Computed values

At the GGA-PBEsol level, PdAu2Sn6 (space group C2/m, no. 12) shows an average DOS within approximately ±0.2 eV of the Fermi level of 0.413 states/eV per atom.

According to GGA-PBEsol, a (100) film of CaCo2Si2 (about 10 Å thick, with Pd for the outermost Co) has an average DOS within approximately ±0.2 eV of the Fermi level of 0.620 states/eV per atom.

At the GGA-PBEsol level, the (11-20) surface plane of CaNiO3 (space group R-3c, no. 167) (film thickness 8.0 Å) shows an average DOS within approximately ±0.2 eV of the Fermi level of 0.833 states/eV per atom.

At the HSE06 level, a (100)-oriented film of Au4Cu5Zn (thickness ≈ 13 Å, indices referred to the ordered cell, Hg substituted for the outermost Au) (remark: doubtful) shows an average DOS within approximately ±0.2 eV of the Fermi level of 0.185 states/eV per atom.

According to HSE06, the (0001) surface plane of Hf6In2N (space group P-3m1, no. 164) (film thickness 10.2 Å) has an average DOS within approximately ±0.2 eV of the Fermi level of 0.773 states/eV per atom.

At the LDA level, the (100) surface plane of NbNiSi (space group P4/nmm, no. 129) (film thickness 7.1 Å) shows an average DOS within approximately ±0.2 eV of the Fermi level of 0.963 states/eV per atom.

According to LDA, VSn2 (space group P6222) has an average DOS within approximately ±0.2 eV of the Fermi level of 0.898 states/eV per atom, a spin polarization near the Fermi level of 3.43 % and a max. atomic spin moment ms of 0.065 μ_B.

At the LDA level, Y2HfRh2 (space group P4/mbm) shows an average DOS within approximately ±0.2 eV of the Fermi level of 0.746 states/eV per atom.

At the r²SCAN level, the (110) surface of Rh5NiAl4 (space group P4/mmm) (4.2 Å film) (remark: doubtful) shows an average DOS within approximately ±0.2 eV of the Fermi level of 0.572 states/eV per atom and a spin polarization near the Fermi level of -23.79 %.

According to r2SCAN+D3(BJ), the (100) surface plane of Y5PtSe4 (space group I4/mmm, no. 139) (film thickness 4.0 Å) has an average DOS within approximately ±0.2 eV of the Fermi level of 1.094 states/eV per atom.

At the BEEF-vdW level, the (101) surface plane of Ba2La4Sb3O2 (space group I4/mmm, no. 139) (film thickness 9.7 Å) shows an average DOS within approximately ±0.2 eV of the Fermi level of 0.749 states/eV per atom.

At the optB88-vdW level, the (10-10) surface plane of Ta10Ge7 (space group P-31m, no. 162) (film thickness 13.4 Å) shows an average DOS within approximately ±0.2 eV of the Fermi level of 0.598 states/eV per atom.

According to r²SCAN, the (100) surface plane of ZrCoSi (space group Pnma, no. 62) (film thickness 6.4 Å) has an average DOS within approximately ±0.2 eV of the Fermi level of 0.684 states/eV per atom.

According to r²SCAN, the (110) surface plane of TaCo2In (space group Fm-3m, no. 225) (film thickness 8.6 Å) has an average DOS within approximately ±0.2 eV of the Fermi level of 0.617 states/eV per atom, a spin polarization near the Fermi level of -5.40 % and a max. atomic spin moment ms of 1.202 μ_B.

At the PBEsol+SOC level, the (100) surface plane of TaRh (space group Pmma, no. 51) (film thickness 13.6 Å) shows an average DOS within approximately ±0.2 eV of the Fermi level of 0.657 states/eV per atom.

According to HSE06, Zr2TaGe6 (space group C222, no. 21) has an average DOS within approximately ±0.2 eV of the Fermi level of 0.240 states/eV per atom.

According to r²SCAN, the (11-20) surface plane of PdNiF2 (space group R-3m, no. 166) (film thickness 8.6 Å) has an average DOS within approximately ±0.2 eV of the Fermi level of 0.607 states/eV per atom, a spin polarization near the Fermi level of -86.15 % and a max. atomic spin moment ms of 1.636 μ_B.

According to r²SCAN, the (110) surface plane of NaO3 (sodium ozonide) (space group Imm2, no. 44) (film thickness 13.4 Å) (remark: doubtful: the cells may differ in a second way, such as a distortion that only some of them made, so their differences needn't come from the stated change) has an average DOS within approximately ±0.2 eV of the Fermi level of 0.287 states/eV per atom.

According to HSE06, the (101) surface plane of Ta5Fe (space group P4/mmm, no. 123) (film thickness 9.1 Å) has an average DOS within approximately ±0.2 eV of the Fermi level of 0.672 states/eV per atom, a spin polarization near the Fermi level of -4.01 % and a max. atomic spin moment ms of 2.632 μ_B.

At the MS-PBEl level, the (110) surface plane of Mg3Ir2Ag (space group P4/mmm, no. 123) (film thickness 6.7 Å) shows an average DOS within approximately ±0.2 eV of the Fermi level of 0.767 states/eV per atom.

According to mBEEF, the (001) surface plane of CaCo4Sn6 (space group I-42m, no. 121) (film thickness 9.3 Å) has an average DOS within approximately ±0.2 eV of the Fermi level of 0.435 states/eV per atom.

According to HSE12, YTiGe (space group I4/mmm, no. 139) has an average DOS within approximately ±0.2 eV of the Fermi level of 0.247 states/eV per atom, a spin polarization near the Fermi level of 78.22 % and a max. atomic spin moment ms of 1.224 μ_B.

At the GGA-PBEsol level, the (010) surface plane of Zr2CoSi2 (space group C2/m, no. 12) (film thickness 7.7 Å) shows an average DOS within approximately ±0.2 eV of the Fermi level of 0.973 states/eV per atom.

At the r2SCAN+D3(BJ) level, HfTa2Te6 (space group C2/m) shows an average DOS within approximately ±0.2 eV of the Fermi level of 0.534 states/eV per atom.